{"formula": "La3RhIr2Sn3", "sg": "P-62m", "case": "element: Ir", "xc": "r2SCAN, with a core hole", "mean Ir 4f7/2 binding energy with a core hole [eV]": 59.31, "range of the Ir 4f7/2 binding energies over the sites [eV]": 0.00}